Simulation summary

compound; system; theory; remark; shortest bond length Al-O [Å]; longest bond length Al-O [Å]; bond length Al-F (to the adsorbate) [Å]
bare, unpassivated (0001) surface of the α polymorph of Al₂O₃; "surface Al atom (bonded to 3 O, and to F of the adsorbate; 0.5 Å above the adsorbate-free surface's top heavy atom; one of 2 alike) beside reacted WF6 (split into F4W (on Al and O) and 2 × F (on Al)), at a coverage of 0.73/nm²"; r²SCAN+rVV10; other products may be lower; 1.71; 1.94; 1.65